First-principles data

* As₂O₃ in #43: r²SCAN+rVV10 shear modulus 8 GPa, Young's modulus 21 GPa [expt.: As2O3 (amorphous): shear modulus 4.5 GPa, Young's modulus 11.9 GPa]
* Na₂CdO₂ in #5: DFT-HSE06 computed band gap 2.3 eV